Calculated properties

free-standing TiO2(110) thin film (rutile, P42/mnm, 6 cation layers), 2×1 cell, bare, doped with 2 Dy for Ti and 1 O vacancy per 38 Å² cell, dopants in the second cation layer | r2SCAN on r2SCAN+rVV10 geometries (remark: the same calculation in r2SCAN+rVV10 missed its lab check) | ΔE_seg(Dy) relative to the middle of the film, < 0 if favorable -0.237 eV per Dy